compound; space group; method; mean distance from Cs to its 5 nearest neighbours [Å]
CsRbK₂Zn₂O₄; Amm2, orthorhombic; r2SCAN meta-GGA; 2.925
FrCsPtH2; Cmcm; r2SCAN meta-GGA; 3.181